Computed values

gaseous InMe2Br (name: bromodimethylindium) was studied in binary-encounter-Bethe (BEB) theory on Hartree-Fock orbitals with an ωB97M-V threshold (remark: not checked against measurements), where its electron-impact ionization rate coefficient (Maxwellian electrons, kT = 2 eV) equals 4.4e-16 m³/s, its electron-impact ionization rate coefficient (Maxwellian electrons, kT = 3 eV) equals 3.5e-15 m³/s, its electron-impact ionization rate coefficient (Maxwellian electrons, kT = 5 eV) equals 2.1e-14 m³/s and its electron-impact ionization rate coefficient (Maxwellian electrons, kT = 10 eV) equals 1e-13 m³/s.
vacant O site near the boundary between non-crystalline HfO2 and non-crystalline InGa3Zn2O8 (site with 3 Ga and 1 Zn neighbors in amorphous InGa3Zn2O8, 6.3 Å away from interface 2) was studied in HSE06 (remark: one site in one model; a metastable level; this method missed its lab check; includes rebonding), where its vertical level above valence band of amorphous InGa3Zn2O8 (charge +1 to 0) equals 3.09 eV, its relaxation energy after the vertical transition (charge +1 to 0) equals 1.37 eV, its vertical level above valence band of amorphous InGa3Zn2O8 (charge 0 to +1) equals 0.27 eV, its relaxation energy after the vertical transition (charge 0 to +1) equals 1.44 eV and its mass-weighted displacement ΔQ between the charge states (+1/0) equals 9.1 amu^½ Å.
Within ωB97M(2)//PBE0-D3(BJ), gaseous PdI2 is found to have an energy of the triplet relative to the singlet of 45.1 kJ/mol.
the conversion of adsorbed MoF6 and adsorbed SiH3 into adsorbed MoF5 and adsorbed SiH3F on Si-terminated tetragonal MoSi2(112) was studied in RPBE//rev-vdW-DF2 (remark: the saddle is only one stage's, and another may be higher; DFT didn't follow the whole path), where its activation barrier from the separately adsorbed reactants equals 1.68 eV.
Within r²SCAN+rVV10 on rescaled rev-vdW-DF2 geometries, substitutional B on the Ti site 1.3 Å below the Si-terminated C49-TiSi2(021) surface (axes a < c < b, B relaxes off the site) (remark: the same calculation in rev-vdW-DF2 missed its lab check on pure metals; the real surface would probably be partly covered by its own adatoms; a host atom moved far off its site; metastable, as a structure with a displaced host atom lies lower; reference state: a host atom moved far off its site) is found to have a segregation energy (from the like site 4.5 Å deep, negative if this site is favored) of -0.82 eV.
*CHCHCCH → *CHCCHC + *H over Ru(10-11) was studied in harmonic transition-state theory on RPBE//rev-vdW-DF2, where its log10 of the forward rate constant in s⁻¹ (200 °C) equals 8.7, its log10 of the forward rate constant in s⁻¹ (300 °C) equals 9.5, its log10 of the forward rate constant in s⁻¹ (400 °C) equals 10.0 and its log10 of the backward rate constant in s⁻¹ (300 °C, per site at unit coverages) equals 5.8.
Within r²SCAN+rVV10, single W atom on free-standing monolayer 1H-MoSe2 with a V_MoSe3 vacancy complex (one Mo and three neighbouring Se, cut from the upper face) (activated state for permeation through the membrane) is found to have a deformation energy of the sheet of 1.41 eV.
an N vacancy near the Si3N4/polar-Al0.25Ga0.75N interfaces (1.2 Å into the amorphous Si3N4 from interface 1, the metal face, (0001), of Al0.25Ga0.75N against Si3N4, total charge +1, reaction: the N vacancy + H2 → 2 H on its cations) was studied in HSE06 + transition-state theory with a kT/h prefactor (remark: one path at one site in one model; not checked against measurements), where its log10 of the zero-point-corrected forward rate per second (at 125 °C) equals 7.1, its log10 of the zero-point-corrected forward rate per second (at 400 °C) equals 9.7, its log10 of the zero-point-corrected reverse rate per second (at 125 °C) equals -15.2 and its log10 of the zero-point-corrected reverse rate per second (at 400 °C) equals -3.5.
Within binary-encounter-Bethe (BEB) theory on Hartree-Fock orbitals with an ωB97M-V threshold, gaseous Al(O)H (name: hydridooxoaluminium) (remark: not checked against measurements) is found to have a total electron-impact ionization cross section at 70 eV of 5.50 Å², a total electron-impact ionization cross section at 100 eV of 5.29 Å², a total electron-impact ionization cross section at 200 eV of 4.16 Å², a total electron-impact ionization cross section at 500 eV of 2.43 Å² and a total electron-impact ionization cross section at 1000 eV of 1.47 Å².
Within rev-vdW-DF2 on r²SCAN+rVV10 geometries, Sn single atom + V_Se(top) in free-standing 1T-HfSe2 monolayer (remark: not checked against measurements; assumes that the spin changes freely) is found to have a barrier to pass through the sheet from where it lands (from above) of 2.98 eV and a barrier to pass through the sheet from where it lands (from below) of 1.89 eV.
The reaction SiMe2(NMe2)2 → C6H17N2Si* + H* (by C-H scission; SiMe2(NMe2)2 = bis(dimethylamino)dimethylsilane) on bare Pt(111) (1.07 nm² cell) was studied in r²SCAN+rVV10 (remark: its electronic state is in doubt), where its C-H distance at the transition state (a bond that the reaction breaks) equals 1.38 Å, its lower bound on the transition state's imaginary frequency equals 794 cm-1 and its zero-point correction to the transition-state energy (relative to the separated reactants) equals -0.07 eV.
the gas-phase reaction In(iPrCp) → In + iPrCp was studied in PBE0-D3(BJ) (remark: not checked against measurements; spin-orbit coupling is treated only roughly), where its bond dissociation enthalpy at 298 K equals 292.5 kJ/mol and its reaction entropy at 298 K and 1 bar equals 136 J/(mol K).
Within r²SCAN+rVV10, SiH2(NHtBu)2 adsorbed on amorphous Al2O3 with 7.2 F per nm² (intact molecule, surface coverage 0.45 nm^-2) (remark: not checked against measurements; one small patch, and a learned potential made the glass; the surface is metastable, as it has a lower form; a bond of the surface opens) is found to have an adsorption energy (negative if bound) of -1.98 eV.
Within ωB97M-V//ωB97X-D3(BJ), the Fe(CO)4 + F channel of gas-phase FeF(CO)4 dissociation (remark: not checked against measurements; a ground state's spin is unsure) is found to have a bond dissociation energy at 0 K of 3.97 eV.
Ir2ZnB2 [I4/mmm, no. 139] (geometry optimized at the r²SCAN level) was studied in r²SCAN + spin-orbit coupling + Boltzmann transport with a constant mean free path (remark: the same calculation in r2SCAN missed its lab check; so anisotropic that a polycrystal's value can lie far from the mean), where its apparent carrier density from the size of the mean Hall coefficient at 295 K equals 0.301 ×10²² cm⁻³ and its Hall mobility at 295 K per nm of mean free path equals 4.67 cm²/(V s).
Within RPBE//r²SCAN+rVV10, the reaction APTES → C9H22NO3Si* + H* (by C-H scission; APTES = (3-aminopropyl)triethoxysilane) on bare (110) face of tungsten (1.13 nm² surface unit cell) (remark: not checked against measurements) is found to have a reaction energy (from the separated reactants to the adsorbed products, with the surface annealed) of -0.29 eV.
Within r²SCAN with semicore states, a Zn atom (bonded to 4 O at 1.89 to 2.02 Å) in amorphous 3:1:2 indium-gallium-zinc oxide (defect-free quenched configuration #1) (remark: such values missed their lab check; a learned potential made the glass) is found to have a quadrupole coupling C_Q of ⁶⁷Zn of 17.8 MHz.
Within DD-PBE0 on HSE06 geometries, the H_i-Ga_Si complex in quartz (silicon dioxide) [P3221, no. 154] (charge -1, spin 1/2, about C1 symmetry, nucleus: O with 2 Si at 1.60 Å, 2.89 Å from the atom with the most spin) (remark: this charge is never the stable one) is found to have an isotropic ¹⁷O hyperfine coupling a of -79.0 MHz, an axial ¹⁷O hyperfine coupling b (A∥ = a + 2b) of -7.89 MHz, a quadrupole coupling eQVzz/h of ¹⁷O of -5.89 MHz and a net spin on the atom (in its Voronoi cell) of 0.096 electrons.
gaseous MgCl(NCO) was studied in PBE0-D3(BJ), where its Mg-Cl distance (centre to ligand) equals 2.167 Å, its Mg-N distance (centre to ligand) equals 1.861 Å, its intrinsic atomic orbital charge on the central Mg equals 1.65 e and its Bader charge on the central Mg equals 1.73 e.
Within r²SCAN + a Boltzmann size-effect model, B20 PtAl [P213, no. 198] (grain-boundary-free, perfectly rough surfaces (p = 0), orientationally averaged) (remark: not checked against measurements; its bulk resistivity comes from a calculation that missed its lab check; leaves out conduction by topological surface states) is found to have a thin-film resistivity at 295 K (5 nm thick) of 57.3 μΩ cm, a thin-film resistivity at 295 K (10 nm thick) of 41.0 μΩ cm, a thin-film resistivity at 295 K (20 nm thick) of 31.9 μΩ cm and a thin-film resistivity at 295 K (50 nm thick) of 26.1 μΩ cm.
a cobalt adatom on rhodium (100) was studied in transition-state theory on PBEsol with r²SCAN+rVV10's prefactor (remark: the same calculation in r2SCAN+rVV10 missed its lab check on barriers; the prefactor is assumed, and may be tenfold off), where its rate per path of exchange with a surface atom (25 °C) equals 5.8e-09 s⁻¹, its rate per path of exchange with a surface atom (100 °C) equals 8.8e-05 s⁻¹, its rate per path of exchange with a surface atom (250 °C) equals 5.2 s⁻¹ and its rate per path of exchange with a surface atom (400 °C) equals 2300 s⁻¹.
A hydroxyl's O at an O vacancy holding two H (charge +2) in amorphous 4:2:3 indium-gallium-zinc oxide was studied in HSE06 ΔSCF on r²SCAN geometries (remark: a learned potential made the glass; without the cell's charged background, about 0.2 eV higher per unit of positive charge), where its core-level O 1s binding-energy shift (relative to its element's mean in the defect-free film, mean over 6 sites) equals 1.67 eV, its core-level O 1s binding-energy shift (relative to its element's mean in the defect-free film, lowest of 6 sites) equals 1.22 eV and its core-level O 1s binding-energy shift (relative to its element's mean in the defect-free film, highest of 6 sites) equals 2.14 eV.
O_i in a-Ga2O3 (peroxo species when q = 0, r(O–Ga) = 1.95, 2.10 Å and, for the partner atom, r(O′–Ga) = 1.93, 2.01 Å) was studied in r2SCAN (remark: a learned potential made the glass; not checked against measurements, and a related check on crystals missed; one site in one model), where its transition level above valence band (0/-2) equals 1.08 eV.
the gas-phase dissociation Hf(CH2tBu)Cl3 → Hf(CH2tBu)Cl2 + Cl was studied in ωB97M-V//ωB97X-D3(BJ) (remark: not checked against measurements), where its bond dissociation energy at 0 K equals 5.41 eV.